Computed values

When Co5 Fe4 Hf1 Zr2 in P1 is calculated with PET-OMat-S (machine-learned potential), the formation enthalpy is -0.2 eV atom⁻¹.